Simulation summary

gaseous Sn(SiH3)4, name: tetrakis(silyl)tin by B2GP-PLYP-D3(BJ)//ωB97X-D3(BJ) (remark: not checked against measurements) -> vertical ionization energy 9.18 eV, adiabatic ionization energy 8.35 eV, adiabatic electron affinity 0.44 eV, anion vertical detachment energy 1.68 eV
hydrogen interstitial in a-InGaZnO4, model 3 (168 atoms/cell) by HSE06 (relaxed in HSE06) + transition-state theory with r2SCAN prefactors (remark: a learned potential made the glass; the activation energy is too high, to judge by measurements) -> activation energy of the defect's diffusivity (charge +1, 100 to 400 °C) 1.56 eV, log10 of the diffusivity's Arrhenius prefactor in cm²/s (charge +1, 100 to 400 °C) -1.3
C in Fd-3m, Be at a substitutional site (Be_C), most stable configuration of each charge state by hybrid DFT (HSE06) -> relaxation volume (charge -2, Fermi level at the valence band top) 4.0 Å³, relaxation volume (charge -2, Fermi level at the conduction band bottom) 2.3 Å³, slope of the formation energy with tensile biaxial strain in the (001) plane (charge -2, Fermi level at the valence band top) -208 meV/%, slope of the formation energy with tensile strain under uniaxial stress along [110] (charge -2, Fermi level at the valence band top) -103 meV/%
non-crystalline In2O3, In atom (bonded to 6 O at 2.08 to 2.46 Å), defect-free, melt-quenched sample 2 by HSE06 on r2SCAN geometries (remark: such values missed their lab check, which had only other elements; a learned potential made the glass) -> quadrupole coupling C_Q of ¹¹⁵In 183 MHz
one Cl atom replacing one O atom in amorphous In-Ga oxide (In:Ga atomic ratio 2:1), averaged over sites, Fermi level at E_C, chemical potentials from ½Cl2 and ½O2 by DD-PBE0 (remark: a learned potential made the glass; not checked against measurements; some sites trap no further electrons; some of its traps are shallow in r2SCAN, and may ionise in a larger cell) -> formation energy (charge -1) 3.57 eV
reaction CoF4(g) + e⁻ → CoF3⁺(g) + F⁻(g) + e⁻ by CCSD(T)//ωB97X-D3(BJ) (remark: not checked against measurements; some of this molecule's thresholds have a large triples correction; a ground state's spin is unsure) -> thermochemical threshold energy at 0 K 11.69 eV
SiC in P63mc, one Ge atom replacing one C atom at the (5,3)-type triple Shockley SF on (0001), 4H phase, Zhdanov symbol read toward the Si-terminated face, defect charge 0, with respect to its quasi-cubic bulk site by HSE06 on r2SCAN geometries (VASP) (remark: not checked against measurements) -> site energy (0.9 Å from the fault's middle towards the cation face, in cubic stacking) 0.007 eV, site energy (1.6 Å from the fault's middle towards the anion face, in cubic stacking) 0.025 eV, site energy (3.5 Å from the fault's middle towards the cation face, in hexagonal stacking) 0.001 eV
gas-phase reaction MoO2F2 + NH3 → MoO2F(NH2) + HF by transition-state theory on PBE0-D3(BJ) (remark: not checked against measurements; the saddle lies below the separated products; the barrier from the reactants' complex may be much higher) -> log10 of the rate per molecule in s⁻¹ under 100 Pa of the co-reactant (200 °C) -1.6, log10 of the rate per molecule in s⁻¹ under 100 Pa of the co-reactant (300 °C) -0.8, log10 of the rate per molecule in s⁻¹ under 100 Pa of the co-reactant (400 °C) -0.3
hydroxylated α-Al2O3(0001), with 15.3 bridging OH per nm², reaction O-SiMe3* + NH3 → O-H* + SiMe3(NH2) (inhibitor's displacement; following O-H* + SiMe3(NMe2) → O-SiMe3* + HNMe2; the grafted Si is bonded to one O of the surface), 1.37 nm² cell by transition-state theory on ωB97M-V//r2SCAN+rVV10 (remark: not checked against measurements) -> log10 of the rate of crossing the barrier in s⁻¹ (from the gas at 1 Torr, per free site, 100 °C) -25.0, log10 of the rate of crossing the barrier in s⁻¹ (from the gas at 1 Torr, per free site, 200 °C) -19.4, log10 of the rate of crossing the barrier in s⁻¹ (from the gas at 1 Torr, per free site, 300 °C) -15.7, log10 of the rate of crossing the barrier in s⁻¹ (from the gas at 1 Torr, per free site, 400 °C) -13.1, log10 of the rate constant of crossing the barrier in s⁻¹ (from the adsorbed state, 100 °C) -20.5, log10 of the rate constant of crossing the barrier in s⁻¹ (from the adsorbed state, 200 °C) -13.7
bare ruthenium(0001), reaction [C5H7O2]* + Ru(chd)(CO)3 → [C5H7O2]Ru(chd)(CO)2* + CO (Ru(chd)(CO)3 = tricarbonyl(1,3-cyclohexadiene)ruthenium) at a full inhibitor layer of acetylacetone (enol) (bound by Hacac → C5H7O2* + ½ H2; 2.5 per nm²), cell footprint 1.57 nm² by r2SCAN+rVV10 (remark: not checked against measurements; an unconfirmed saddle) -> transition-state energy (relative to the separated reactants) 1.12 eV, activation barrier (from the adsorbed state) 1.91 eV
the gas-phase dissociative ionization e⁻ + AlCl2(NEtMe) → AlCl2⁺ + NEtMe + 2 e⁻ by r2SCAN-D4//ωB97X-D3(BJ) (remark: not checked against measurements) -> thermochemical threshold energy at 0 K 11.61 eV
OH-terminated α-cristobalite SiO2(101) bearing 4.9 single Si–OH groups per square nanometer, surface O atom (bonded to H and Si, and to Hf of the adsorbate; level with the adsorbate-free surface's top heavy atom) beside the adsorbed product of the step O-HfCl(OH)2* + H2O → O-Hf(OH)3* + HCl (earlier: HfCl4 binds at O-H and loses Cl as HCl, then H2O replaces the grafted group's Cl with OH, releasing HCl (twice)), coverage 0.61 × 10¹⁴ cm⁻² by r2SCAN+rVV10 (remark: the product may have lower forms) -> bond length O-H 0.97 Å, bond length O-Si 1.67 Å, bond length O-Hf (to the adsorbate) 2.36 Å